First-principles data

Q: What does hybrid DFT (HSE06) give for Al_Ga in Ga1 Ge1 La1 Rh2 (space group #107) (1 out of 5)?
A: The substitution energy E_sub is -0.19 eV.

Q: What does MACE-MPA-0 (machine-learned potential) give for Ni_Si (9-fold site) in Si3 Ta5 (space group #69) (1 out of 12)?
A: The substitution energy E_sub is 1.06 eV.